[rev-vdW-DF2] N2H4* decomposition to 2 NH2* on the (111) surface of rhodium already carrying 1.3 cyclopentadienyl (Cp) groups per square nanometer, 1.57 nm² cell (remark: not checked against measurements): reaction energy (each species adsorbed separately) = -1.39 eV
[r2SCAN+rVV10//rev-vdW-DF2] Ir(CH2CHCH2)2* + H* -> Ir(CH2CHCH2)* + CH3CHCH2* on Ir (100) (remark: this method puts whole depositions too far uphill): reaction energy (each species adsorbed separately) = 0.41 eV